Calculated properties

* alpha-tungsten, (321) surface: DFT-PBE specific surface energy 3.5 J/m2 [expt.: W (Im-3m): mean surface energy 2.9 J/m² (crystal-vapor)]